HSE gives orthorhombic InSb (#63) a N(E) within ~0.4 eV of E_F of 0.299 states/eV per atom.
HSEsol predicts that cubic Mg4ZnCd3In4 (#215) has a N(E) within ~0.4 eV of E_F of 0.321 states/eV per atom.
WC gives orthorhombic HfZrB2 (#38) a N(E) within ~0.4 eV of E_F of 0.606 states/eV per atom.
DFT-LDA gives trigonal Pb4Hg2Se5Te (#164) a N(E) within ~0.4 eV of E_F of 0.237 states/eV per atom.
optPBE-vdW gives D0c Pt3Al a N(E) within ~0.4 eV of E_F of 0.544 states/eV per atom.
HSEsol predicts that cubic Ni3SnN (#221) has a N(E) within ~0.4 eV of E_F of 0.338 states/eV per atom and a highest Gamma-point phonon wavenumber of the calculated cell of 588.0 cm⁻¹.
SCAN gives hexagonal TiCuAg (#194) a N(E) within ~0.4 eV of E_F of 0.688 states/eV per atom.
AM05 predicts that SrMg2PtPb (Fmm2) has a N(E) within ~0.4 eV of E_F of 0.569 states/eV per atom.